An O atom (bonded to 1 Ga and 2 Zn; 3.47 Å from the defect) at interstitial H (charge -1; as a hydroxyl; nearest metals Ga at 2.5 Å, Ga at 2.6 Å, Zn at 2.6 Å, Zn at 2.9 Å and Zn at 3.4 Å) in a-GaZnO (Ga:Zn = 1:1) was studied in LAK on r2SCAN geometries (remark: such values missed their lab check; a learned potential made the glass; metals trap two of the electrons; includes a lasting rearrangement of the glass), where its ¹⁷O quadrupolar coupling constant C_Q equals 3.78 MHz.
An O atom (bonded to 2 Ga and 1 Zn; 3.63 Å from the defect) at interstitial H (charge -1; as a hydroxyl; nearest metals Ga at 2.3 Å, Zn at 2.5 Å, Ga at 2.7 Å, Zn at 2.8 Å and Ga at 2.9 Å) in a-GaZnO (Ga:Zn = 2:1) was studied in r²SCAN (remark: such values missed their lab check; a learned potential made the glass; metals trap two of the electrons), where its ¹⁷O quadrupolar coupling constant C_Q equals 3.74 MHz and its η (EFG) equals 0.37.
An O atom (bonded to 3 In; 3.14 Å from the defect) at interstitial H (charge +1; as a hydroxyl; nearest metals In at 2.6 Å, In at 2.8 Å, In at 2.9 Å, In at 2.9 Å and In at 3.1 Å) in a-InZnO (In:Zn = 5:1) was studied in r²SCAN (remark: such values missed their lab check; a learned potential made the glass; the sign means little, as η is near 1), where its ¹⁷O quadrupolar coupling constant C_Q equals 4.74 MHz and its η (EFG) equals 0.94.
Within LAK on r2SCAN geometries, an O atom (bonded to 3 In and 1 Ga; to 2 In and 2 Ga without the defect; 3.44 Å from the defect) at interstitial H (charge -1; as H on metal; nearest metals In at 1.8 Å, In at 2.0 Å, Ga at 2.7 Å, In at 3.5 Å and In at 3.6 Å) in a-InGaO (In:Ga = 2:1) (remark: such values missed their lab check; a learned potential made the glass; usually not the lowest form at this charge; includes a lasting rearrangement of the glass) is found to have a ¹⁷O quadrupolar coupling constant C_Q of -2.28 MHz.
Within LAK on r2SCAN geometries, an O atom (bonded to 4 In; 3.38 Å from the defect) at an O vacancy holding two H (charge +2; as one H on metal and a hydroxyl; the missing O was bonded to 4 In; nearest metals In at 2.1 Å, In at 2.1 Å, In at 2.4 Å, In at 2.6 Å and In at 3.5 Å) in amorphous In2O3 (remark: such values missed their lab check; a learned potential made the glass) is found to have a ¹⁷O quadrupolar coupling constant C_Q of -2.21 MHz.
Within HSE06 on r2SCAN geometries, an O atom (bonded to 2 In, 1 Ga and 1 Zn; 3.41 Å from the defect) at interstitial H (charge -1; as a hydroxyl; nearest metals Zn at 2.2 Å, Ga at 2.2 Å, In at 2.7 Å, Zn at 2.8 Å and Ga at 3.1 Å) in amorphous mixed oxide of indium, gallium and zinc in the atomic proportions 1:2:1 (remark: such values missed their lab check; a learned potential made the glass; metals trap two of the electrons, and in HSE06 such forms are almost never as stable as charge +1) is found to have a ¹⁷O quadrupolar coupling constant C_Q of -0.77 MHz.
Within HSE06 on r2SCAN geometries, an O atom (bonded to 3 In and 1 Zn; 2.91 Å from the defect) at interstitial H (charge +1; as a hydroxyl; nearest metals In at 2.6 Å, In at 2.6 Å, In at 2.9 Å, In at 3.4 Å and In at 3.5 Å) in a-InZnO (In:Zn = 2:1) (remark: such values missed their lab check; a learned potential made the glass) is found to have a ¹⁷O quadrupolar coupling constant C_Q of 3.33 MHz.
An O atom (bonded to 3 Ga; 3.57 Å from the defect) at interstitial H (charge -1; as a hydroxyl; nearest metals Ga at 2.5 Å, Zn at 2.5 Å, Ga at 2.6 Å, Ga at 2.7 Å and Ga at 2.9 Å) in amorphous Ga-Zn oxide (Ga:Zn = 5:1) was studied in LAK on r2SCAN geometries (remark: such values missed their lab check; a learned potential made the glass; metals trap two of the electrons), where its ¹⁷O quadrupolar coupling constant C_Q equals 5.66 MHz.
Within LAK on r2SCAN geometries, an O atom (bonded to 3 Ga; 3.69 Å from the defect) at an O vacancy (charge 0; the missing O was bonded to 1 In and 2 Ga; nearest metals Ga at 1.3 Å, Ga at 1.8 Å, In at 2.4 Å, Ga at 3.3 Å and Ga at 3.6 Å) in amorphous In-Ga oxide (In:Ga = 1:5) (remark: such values missed their lab check; a learned potential made the glass) is found to have a ¹⁷O quadrupolar coupling constant C_Q of 5.08 MHz.
An O atom (bonded to 1 In, 1 Ga and 2 Zn; 2.82 Å from the defect) (the higher in coupling of 2 such) at an O vacancy with one H 3.7 Å away (charge -1; as H on metal; the missing O was bonded to 1 In, 1 Ga and 2 Zn; the metals nearest to the vacant site are Ga at 1.2 Å, Ga at 1.7 Å, Ga at 2.8 Å, Zn at 3.0 Å and In at 3.3 Å) in InGaZnO$_4$ (amorphous, quench rate = 3 K/ps) was studied in r²SCAN (remark: such values missed their lab check; a learned potential made the glass; it may ionize in a larger cell; metals trap two of the electrons, and in HSE06 such forms are almost never as stable as charge +1), where its ¹⁷O quadrupolar coupling constant C_Q equals 3.62 MHz and its η (EFG) equals 0.11.
Within r²SCAN, an O atom (bonded to 3 In and 1 Zn; 3.53 Å from the defect) at interstitial H (charge -1; as a hydroxyl; nearest metals Zn at 2.3 Å, Zn at 2.4 Å, Ga at 2.5 Å, Ga at 2.6 Å and Zn at 2.7 Å) in amorphous mixed oxide of indium, gallium and zinc in the atomic proportions 2:3:1 (remark: such values missed their lab check; a learned potential made the glass; metals trap two of the electrons, and in HSE06 such forms are almost never as stable as charge +1) is found to have a ¹⁷O quadrupolar coupling constant C_Q of -2.12 MHz and a η (EFG) of 0.70.
Within HSE06 on r2SCAN geometries, an O atom (bonded to 1 In and 2 Ga; to 2 In and 2 Ga without the defect; 3.63 Å from the defect) at interstitial H (charge -1; as a hydroxyl; nearest metals Zn at 2.5 Å, In at 2.7 Å, In at 2.8 Å, In at 3.0 Å and Zn at 3.1 Å) in amorphous mixed oxide of indium, gallium and zinc in the atomic proportions 2:1:2 (remark: such values missed their lab check; a learned potential made the glass; metals trap two of the electrons, and in HSE06 such forms are almost never as stable as charge +1; includes a lasting rearrangement of the glass) is found to have a ¹⁷O quadrupolar coupling constant C_Q of 4.97 MHz.